At the PET-OMat-S (machine-learned potential) level, Hf₅Ni₃ in P4/mmm, tetragonal shows a bulk modulus of 130 GPa.
At the BLYP level, Pd₂Sn₃ in P6₃/mmc, hexagonal shows a density of states within about 0.2 eV of the Fermi level of 0.353 states/eV per atom.